Simulation summary

Calculations on the 4-fold vacancy in polar HfO2 (Δμ(O) = −2 eV) with r2SCAN (Freysoldt) yield an E_rel (first electron) of 1.16 eV, an E_opt of the first trapped electron of 3.47 eV and an Eb of 0.000 eV.